formula; symmetry; system; theory; minimum optical phonon frequency ω_min at the Γ point (imaginary modes negative) [1/cm]
L1₂-ordered Pt3Ag; -; +0.5% biaxial strain in the (110) plane; EAM (force field); 100.2
CuZr; Pm-3m; +3% biaxial strain in the (111) plane, other dimensions held; PET-OMat-S (machine-learned potential); 127.9